DFT results

- Hg$_2$Ga$_2$Se$_3$Te (R3m, rhombohedral): HSE06+D3(BJ) calculated min. direct gap 0.655 eV
- Sr3Hf2PbO9 (P-3m1), on the lattice of Ba3Hf2PbO9: PBEsol0 calculated min. direct gap 5.607 eV
- Ga2PAs (R-3m): AM05 calculated min. direct gap 0.995 eV [experiment: GaP0.5As0.5 (alloy, F-43m): smallest direct gap = 2.04 eV (polycrystal, 1e+17 carriers per cm³, 300 K, electroreflectance)]
- CsHgBiBr$_3$Cl$_3$ (P1, triclinic), keeping the RbHgBiBr$_3$Cl$_3$ lattice: SOGGA calculated min. direct gap 2.679 eV
- Mg$_2$Zn$_2$S$_3$Te (R3m, rhombohedral): r²SCAN calculated min. direct gap 0.810 eV
- Ca2Si (Fm-3m), +4.5% uniaxial strain along [001], other dimensions held: DFT-LDA calculated min. direct gap 0.304 eV [experiment: unstrained Ca2Si (Pnma): band gap = 0.9 eV (298 K, from conductivity slope or optical absorption edge, not stated which)]
- NaLi$_3$Cl$_2$I$_2$ (C2, monoclinic): GGA-PBEsol calculated min. direct gap 4.077 eV
- Hg$_2$Zn$_3$S$_2$Te$_3$ (Imm2, orthorhombic), +2% uniaxial strain parallel to [100]: r²SCAN+D3(BJ)-ATM calculated min. direct gap 0.415 eV
- ZnIn$_2$GeN$_4$ (I$\bar{4}$2m, tetragonal): HSE calculated min. direct gap 1.538 eV
- antimony sulfide (P$\bar{1}$, triclinic): TASK calculated min. direct gap 2.656 eV [experiment: Sb2S3 (Pnma): smallest direct gap = 1.72 eV (single crystal, optical absorption)]
- MgZnSnO$_4$ (Imma, orthorhombic): GGA-PBEsol calculated min. direct gap 2.102 eV
- TiOsIrAl (F$\bar{4}$3m, cubic): B3LYP calculated min. direct gap 1.603 eV